surface-bound Zn(C₂H₅)(acac) on Pt(111) (acac: acetylacetonate) was studied in r2SCAN+rVV10//rev-vdW-DF2 (remark: the same calculation in rev-vdW-DF2 missed its lab check; a bond is so stretched that an adsorbate may be little more than its pieces; a pose with a barely broken bond is lower; some starts fell apart, so it may be short-lived), where its adsorption energy (negative if bound) equals -3.24 eV and its formation energy (against Zn(s), CH4(g), H2O(g) and H2(g)) equals 4.63 eV.
Zn(C₂H₅)₂ adsorbed on Cl-precovered Ru(0001) with 5.9 Cl atoms per nm² (in-plane cell area 1.02 nm²) was studied in optB88-vdW//rev-vdW-DF2 (remark: the same calculation in rev-vdW-DF2 missed its lab check on clean surfaces; an adsorbed state may be short-lived; only a state on top of the layer, and a chemisorbed one may have been missed), where its adsorption energy (negative if bound) equals -0.66 eV.